Computed values

| crystal | symmetry | functional | volume [Å³/atom] |
|---|---|---|---|
| tetragonal LiAgIn2S4 | I-4 | r2SCAN+rVV10 | 23 |